Calculated properties

## (10-10)-oriented hexagonal tin germanide SnGe surface [#186], 11.2 Å film, hydrogen-capped
HSE12s results
remark: doubtful: this k-mesh is coarse for a metal
IP: 4.73 eV

## La3Y2 [R-3m]
DFT (PBEsol) results
mean atomic volume: 32.9 A^3/atom

## rhombohedral In2TeSe [#166]
mBEEF results
density of states within about 0.4 eV of the Fermi energy: 0.469 states/eV per atom

## trigonal intermetallic La3NiAl5 [#157]
HLE17 results
density of states within about 0.4 eV of the Fermi energy: 1.041 states/eV per atom

## tetragonal LiLa2AuO2Se2 [#115]
HSE06 hybrid DFT results
mean atomic volume: 19.3 A^3/atom

## V5Cu [Cmmm], (010) surface, 18.0 Å film
HSE06 hybrid DFT results
work function Φ: 4.66 eV

## Ruddlesden-Popper Ba2ZrO4 [I4/mmm], Sc substituting for Ba, 1 in 10
r2SCAN meta-GGA results
avg. dopant–NN distance (9 neighbors): 2.733 Å
volume change per atom: -2.073 %

## rhombohedral manganese chromium selenide Mn4CrSe8 [#166], Ge incorporated on the Mn sublattice (GeMn) (site 1 of 2), 1 in 8
DFT (PBEsol) results
density of states within about 0.4 eV of the Fermi energy: 0.515 states/eV per atom
DOS spin polarization near E_F: -22.20 %
net spin magnetic moment per cell: 27.65 Bohr magnetons
maximum atom-resolved spin moment: 3.905 Bohr magnetons

## (11-20)-oriented hexagonal tantalum vanadium nitride Ta3VN4 surface [#187], 5.8 Å film
PBEsol+DMFT results
maximum long-time d-shell magnetic moment in the paramagnetic phase: 0.881 Bohr magnetons
max. d-shell μ_inst: 1.906 Bohr magnetons
m*/m_band: 1.365

## tetragonal intermetallic RuGa [#123], In incorporated on the Ga sublattice (InGa), under -1.5% of biaxial strain in the (001) plane, 12.5% In
MGGAC results
density of states within about 0.4 eV of the Fermi energy: 0.779 states/eV per atom

## tetragonal intermetallic Pd9Sn2Bi [#123], Cd incorporated on the Sn sublattice (CdSn), 25% Cd
HSE06 hybrid DFT results
remark: doubtful: the average over energy may be far from the value at the Fermi level itself, and can even change the other way
density of states within about 0.4 eV of the Fermi energy: 0.213 states/eV per atom

## tau-MnAl [#123], Pd incorporated on the Al sublattice (PdAl), 1 in 16
r2SCAN meta-GGA results
density of states within about 0.4 eV of the Fermi energy: 0.550 states/eV per atom
DOS spin polarization near E_F: -38.97 %
net spin magnetic moment per cell: 44.96 Bohr magnetons
maximum atom-resolved spin moment: 3.064 Bohr magnetons

## tetragonal intermetallic NiAl [#141], Au incorporated on the Ni sublattice (AuNi), 1 in 18
DFT (PBEsol) results
density of states within about 0.4 eV of the Fermi energy: 0.259 states/eV per atom

## (100)-oriented orthorhombic intermetallic Ba2Au2Sn surface [#71], 9.5 Å film
SevenNet-l3i5 (machine-learned potential) results
surface energy: 0.36 J m-2

## Gd3YO6 [R-3]
HSE06 hybrid DFT results
calculated largest spacing between adjacent energy levels near the Fermi level: 5.420 eV
calculated gap between the highest occupied and lowest unoccupied levels: 5.420 eV
maximum atom-resolved spin moment: 6.927 Bohr magnetons

## (110)-oriented tetragonal intermetallic Nb5Pt4Cu surface [#123], 5.9 Å film
HSE06 hybrid DFT results
work function Φ: 4.32 eV

## orthorhombic intermetallic Ba2PdAuAl4 [#38], neutral Ba vacancy (VBa) (19-fold site), 32-atom cell
r2SCAN meta-GGA results
density of states within about 0.4 eV of the Fermi energy: 0.464 states/eV per atom

## rhombohedral TbC3O6H3 [#160], N incorporated on the O sublattice (NO) (3-fold site), 16.7% N
HSE06 hybrid DFT results
net spin magnetic moment per cell: 7 Bohr magnetons
maximum atom-resolved spin moment: 5.934 Bohr magnetons

## monoclinic intermetallic Ti3Zn2Ga [#12], Al incorporated on the Ga sublattice (AlGa), 1 in 6
PET-OMat-S (machine-learned potential) results
substitution energy E_sub: 0.23 eV

## Sb4STe5, P substituting for Te (site 3 of 3) in a sheet, 1 in 10
HSE06 hybrid DFT results
calculated largest spacing between adjacent energy levels near the Fermi level: 0.574 eV
calculated gap between the highest occupied and lowest unoccupied levels: 0.000 eV

## monoclinic scandium gallium nitride Sc5Ga2N7 [#12], neutral N vacancy (VN) (site 4 of 4), 42-atom cell
HSE06 hybrid DFT results
calculated largest spacing between adjacent energy levels near the Fermi level: 0.893 eV
calculated gap between the highest occupied and lowest unoccupied levels: 0.000 eV

## monoclinic barium gold sulfide Ba2AuS3 [#12], Cu incorporated on the Au sublattice (CuAu), 1 in 5
DFT (PBEsol) results
density of states within about 0.4 eV of the Fermi energy: 0.100 states/eV per atom

## (11-20)-oriented rhombohedral CsO3Br surface [#160], 16.1 Å film
DFT (PBEsol) results
surface energy: 0.17 J m-2

## (100)-oriented tetragonal intermetallic MgIr8 surface [#139], 8.2 Å film
r2SCAN+D3(BJ) results
surface energy: 3.59 J m-2

## (110)-oriented monoclinic intermetallic BaIn3Bi2 surface [#12], 10.6 Å film
HSE12s results
density of states within about 0.2 eV of the Fermi energy: 0.319 states/eV per atom

## hexagonal intermetallic ScPd6Sn2 [#189]
r2SCAN meta-GGA results
formation energy from the elements: -0.62 eV per atom

## monoclinic magnesium zinc oxide MgZn7O8 [#5], neutral Zn vacancy (VZn) (site 4 of 4), 32-atom cell
r2SCAN meta-GGA results
mean outward displacement of first-shell atoms from the defect site: 0.223 Å
maximum host-atom displacement Δr_max: 0.243 Å

## LaHfRh2 [P4/mmm], (110) surface, 6.9 Å film
HSE06 hybrid DFT results
calculated energy band gap: 0.00 eV

## tetragonal scandium hafnium phosphide Sc2HfP2 [#127], Te incorporated on the P sublattice (TeP), 1 in 16
r2SCAN meta-GGA results
density of states within about 0.4 eV of the Fermi energy: 0.646 states/eV per atom

## monoclinic Rh10GeAs4 [#12], Co incorporated on the Rh sublattice (CoRh) (site 4 of 5), 1 in 30
r2SCAN meta-GGA results
substitution energy E_sub: 1.16 eV

## tetragonal intermetallic YSc3Cu4 [#123]
BEEF-vdW results
density of states within about 0.4 eV of the Fermi energy: 0.865 states/eV per atom

## Bi2S2Se, I incorporated on the Se sublattice (ISe) in a sheet, 1 in 7
r2SCAN meta-GGA results
substitution energy E_sub: 1.00 eV